{"formula": "Ba3SeO6", "sg": "#148", "xc": "HSEsol", "net magnetization [μ_B/atom]": 0.00}
{"formula": "Cu2BeGeTe4", "sg": "#82", "xc": "DFT-HSE06", "net magnetization [μ_B/atom]": 0.00}
{"formula": "Sc4GeTe4", "sg": "#12", "xc": "r2SCAN+rVV10", "net magnetization [μ_B/atom]": 0.00}
{"formula": "Cs3Au4", "sg": "Immm", "xc": "DFT-r2SCAN", "net magnetization [μ_B/atom]": 0.00}